Crystal, Space group, Method, Result, experimental value
Tc3Ru, P63/mmc, r2SCAN meta-GGA, density 11.70 g/cc; ΔE vs. competing phases -20 meV atom⁻¹; cohesion energy 6.32 eV atom⁻¹; total density of states (TDOS) at E_F 0.89 per eV per atom, -
Cs2Ag2TiTe4, P42/nnm, DFT (PBE), density 5.13 g/cc; cohesion energy 3.13 eV atom⁻¹, -
MgSnN2, I-42d, r2SCAN meta-GGA, density 5.09 g/cc; ΔE vs. competing phases 21 meV atom⁻¹; cohesion energy 4.12 eV atom⁻¹, -
Na3VO4, R3m, r2SCAN+rVV10, density 3.11 g/cc; cohesion energy 4.77 eV atom⁻¹, Na3VO4 (cubic): density = 2.722 g/cm³
Sm4Tl3Si2, Cmmm, DFT (PBEsol), density 9.44 g/cc; total density of states (TDOS) at E_F 0.46 per eV per atom, -
Ta4CoSi, P4/mcc, r2SCAN meta-GGA, density 14.22 g/cc; ΔE vs. competing phases 25 meV atom⁻¹; cohesion energy 7.28 eV atom⁻¹; total density of states (TDOS) at E_F 0.71 per eV per atom, -
MoAlB MAB phase, -, DFT (PBE), density 6.32 g/cc; ΔE vs. competing phases -49 meV atom⁻¹; cohesion energy 5.78 eV atom⁻¹; total density of states (TDOS) at E_F 0.23 per eV per atom, density = 6.373 g/cm³
SrUAu6Si2, P4mm, DFT (PBE), density 12.22 g/cc; ΔE vs. competing phases 54 meV atom⁻¹; cohesion energy 3.88 eV atom⁻¹; total density of states (TDOS) at E_F 0.75 per eV per atom, -
Eu6PbSnO2, Fm-3m, r2SCAN meta-GGA, density 8.34 g/cc; ΔE vs. competing phases 0 meV atom⁻¹; cohesion energy 4.20 eV atom⁻¹; total density of states (TDOS) at E_F 0.43 per eV per atom, -
U2Os2Ir, Cmcm, r2SCAN meta-GGA, density 20.08 g/cc; ΔE vs. competing phases 179 meV atom⁻¹; cohesion energy 7.05 eV atom⁻¹; total density of states (TDOS) at E_F 0.82 per eV per atom, -
MgScO(BO3), C2/m, DFT (PBE), density 3.25 g/cc; ΔE vs. competing phases 33 meV atom⁻¹; cohesion energy 6.40 eV atom⁻¹, "MgScO(BO3) (warwickite, Pnma): density = 3.325 g/cm³ (X-ray diffraction)"
PdAu3Sb2, R-3m, r2SCAN meta-GGA, density 12.01 g/cc; ΔE vs. competing phases 230 meV atom⁻¹; cohesion energy 3.19 eV atom⁻¹; total density of states (TDOS) at E_F 0.38 per eV per atom, -